{"compound": "gaseous MnCp(CO)2(PF3)⁺", "system": "doublet, cation of: dicarbonyl(cyclopentadienyl)(trifluorophosphine)manganese", "method": "ωB97X-D3(BJ)", "stockholder (Hirshfeld) charge on Mn [e]": 0.06, "total Hirshfeld charge of the cyclopentadienyl group [e]": 0.39, "minimum Hirshfeld charge on a single CO ligand [e]": 0.15, "maximum Hirshfeld ligand charge q_max(CO) [e]": 0.16, "net charge on the trifluorophosphine ligand from Hirshfeld population analysis [e]": 0.24, "Hirshfeld Nα − Nβ for the Mn atom": 0.90}